Simulation summary

r2SCAN+rVV10 run on 3-atom palladium cluster supported on the bare (10-10) surface of wurtzite ZnO, putative global minimum, unreacted with the surface (remark: this method missed its lab check; this method wrongly makes the bulk metal magnetic) finished: formation energy per atom with respect to bulk metal = 1.55 eV
r2SCAN+rVV10 run on 2-atom Pd cluster on α-SiO2(101) (cristobalite) with a surface F density of 4.9 nm⁻², putative global minimum, unreacted with the surface (remark: this method missed its lab check; this method wrongly makes the bulk metal magnetic) finished: formation energy per atom with respect to bulk metal = 3.13 eV
DFT-PBEsol run on 4-atom Nb nanocluster on a bare rutile TiO2(110) support, putative global minimum, unreacted with the surface (remark: the same calculation in r2SCAN+rVV10 missed its lab check; rests on an intact structure that is metastable against reacting with the surface; a cluster changed between flat and heaped in this method; depends on the slab's thickness) finished: formation energy per atom with respect to bulk metal = 1.24 eV, dissociation energy into adsorbed 2-atom and 2-atom clusters = 2.02 eV
DFT-PBEsol run on adsorbed iridium cluster of 5 atoms on clean monoclinic WO3(001), putative global minimum, unreacted with the surface (remark: the same calculation in r2SCAN+rVV10 missed its lab check) finished: formation energy per atom with respect to bulk metal = 2.37 eV, per-atom atomisation energy of the adsorbed cluster into gas-phase atoms, leaving the clean slab = 6.00 eV, dissociation energy into adsorbed 3-atom and 2-atom clusters = 3.71 eV
r2SCAN+rVV10 run on a 6-atom Cu cluster on bare IrO2(110), lowest form found, unreacted with the surface (remark: this method missed its lab check; the thin slab distorts) finished: formation energy per atom with respect to bulk metal = 0.29 eV, per-atom atomisation energy of the adsorbed cluster into gas-phase atoms, leaving the clean slab = 3.85 eV, dissociation energy into adsorbed 4-atom and 2-atom clusters = -0.04 eV, dissociation energy into adsorbed 3-atom and 3-atom clusters = 0.72 eV
r2SCAN+rVV10 run on Co_4 on hydroxylated monoclinic HfO2(-111), terminal OH density 2.3 nm⁻², bridging OH density 2.3 nm⁻², putative global minimum, unreacted with the surface (remark: this method missed its lab check; the reference is hcp Co, though this method puts fcc lower) finished: formation energy per atom with respect to bulk metal = 1.90 eV
r2SCAN+rVV10 run on clean GaAs(110) surface with an adsorbed Pd_5 cluster, putative global minimum, unreacted with the surface (remark: this method missed its lab check; an atom lies within the surface; a larger cell may hold a lower, longer shape; rests on an intact structure that is metastable against reacting with the surface; this method wrongly makes the bulk metal magnetic) finished: formation energy per atom with respect to bulk metal = 0.56 eV
r2SCAN+rVV10 run on 5-atom Co cluster on β-Si3N4(10-10) with 4.5 NH2 and 4.5 NH per nm², putative global minimum, unreacted with the surface (remark: this method missed its lab check; rests on an intact structure that is metastable against reacting with the surface; the program warned about an electronic state; the reference is hcp Co, though this method puts fcc lower) finished: formation energy per atom with respect to bulk metal = 2.08 eV
r2SCAN+rVV10 run on a 3-atom Nb cluster on bare GaN(10-10), lowest form found, unreacted with the surface (remark: this method missed its lab check; the flat form isn't level) finished: formation energy per atom with respect to bulk metal = 1.66 eV, per-atom atomisation energy of the adsorbed cluster into gas-phase atoms, leaving the clean slab = 5.10 eV
DFT-PBEsol run on 3-atom Nb cluster on a free-standing MoS2 monolayer with 1/16 of the top-layer S atoms removed, putative global minimum, unreacted with the surface (remark: the same calculation in r2SCAN+rVV10 missed its lab check; rests on an intact structure that is metastable against reacting with the surface; the flat form isn't level) finished: formation energy per atom with respect to bulk metal = 2.00 eV
RPBE run on clean TaC(100) surface with an adsorbed Pd_3 cluster, putative global minimum, unreacted with the surface (remark: the same calculation in r2SCAN+rVV10 missed its lab check; this method wrongly makes the bulk metal magnetic) finished: formation energy per atom with respect to bulk metal = 0.19 eV
DFT-PBEsol run on a 6-atom Re cluster on monolayer MoSe2, lowest form found, unreacted with the surface (remark: the same calculation in r2SCAN+rVV10 missed its lab check) finished: formation energy per atom with respect to bulk metal = 3.24 eV, per-atom atomisation energy of the adsorbed cluster into gas-phase atoms, leaving the clean slab = 5.55 eV